First-principles data

compound & space group & theory & volume [Å³/atom] \\
\hline
Rb3AsTeSeS2 & P21/c & HSE06 & 38.3 \\